Simulation summary

crystal	system	theory	N 2p share of the orbital emptied by vertical ionization [%]	H 1s share of the orbital emptied by vertical ionization [%]	C 2p share of the orbital emptied by vertical ionization [%]	Al 3p share of the orbital emptied by vertical ionization [%]	root-mean-square radius of the orbital emptied by vertical ionization [Å]
gaseous AlMe2(NC4H8)	name: dimethyl(pyrrolidino)aluminium	ωB97M-V//ωB97X-D3(BJ)	71	13	7	6	1.5